First-principles data

r2SCAN+rVV10 gives a shorted capacitor of wurtzite Al0.67Sc0.33N (0001) between Ti-ended TiN(111) electrodes (8 cation planes thick, ordered alloy with zigzag chains of the rarer cation, rock-salt TiN strained to fit the film, abrupt single-domain model, polarized from bottom to top, with one N vacancy in the layer of cation plane 6 from the bottom, one per 55 Å², neutral cell) (remark: not checked against measurements; the electrode is strained by up to 5.6%) a vacancy creation energy referred to N2 at 0 K, with no correction of 4.70 eV, a number of electrons donated by the defect to the bottom electrode's own atoms (Bader analysis) of 0.16 and a number of electrons accepted from the defect by the atoms of the top electrode itself, from Bader charge analysis of -0.01. PBEsol with a finer k-mesh on r2SCAN+rVV10 geometries predicts that a wurtzite AlN(0001) capacitor with shorted WSi2(110) electrodes (8 cation planes thick, tetragonal WSi2 strained to fit the film, abrupt single-domain model, polarized from bottom to top, with one N vacancy in the outermost layer at the top interface, one per 75 Å², neutral cell) (remark: not checked against measurements; an electrode reconstructed) has a vacancy creation energy referred to N2 at 0 K, with no correction of 3.09 eV.